Q: What does HSE06 give for a defect pair of S substituting for O and Y substituting for Hf in monoclinic HfO₂ (charge 0, spin 1/2, on the O site with 3 Hf at a mean 2.08 Å, about C1 symmetry, nucleus: Hf with 6 O at 2.05 to 2.24 Å and 1 S at 2.44 Å, 2.44 Å from the atom with the most spin) (remark: this charge is never the stable one; the isotropic part lacks core polarization)?
A: The hafnium-177 hyperfine interaction tensor eigenvalue closest to zero is 3.65 MHz, the principal component of A(¹⁷⁷Hf) with the second-largest magnitude is 4.37 MHz and the principal component of A(¹⁷⁷Hf) with the largest absolute value is 12.6 MHz.